Formula	Space group	Case	Method	Result
BaSrZr2O6	Fm-3m	-	PBEsol	a-axis length 8.317 angstrom; calculated density 5.811 g/cm3; ⟨d_NN⟩ 2.252 angstrom; min. NN distance for Zr 2.079 angstrom
MnFeTe2	-	two-dimensional (2D) nanosheet	PBEsol	a-axis length 3.592 angstrom; ⟨d_NN⟩ 2.545 angstrom; thickness d from the bottommost to the topmost atom 3.623 angstrom; shortest Fe nearest-neighbour distance 2.540 angstrom; longest Fe bond length in the first coordination shell 2.551 angstrom
CuF	I4/mmm	-	r2SCAN	a-axis length 3.015 angstrom; lattice constant c 10.23 angstrom; calculated density 5.896 g/cm3; ⟨d_NN⟩ 2.152 angstrom; min. NN distance for Cu 2.152 angstrom
W4Se7Te	P3m1	+3% biaxial strain parallel to (0001)	PBE+D3(BJ)	a-axis length 3.406 angstrom; lattice constant c 25.53 angstrom; calculated density 9.166 g/cm3; ⟨d_NN⟩ 2.573 angstrom; shortest Te nearest-neighbour distance 2.718 angstrom; longest Te bond length in the first coordination shell 2.718 angstrom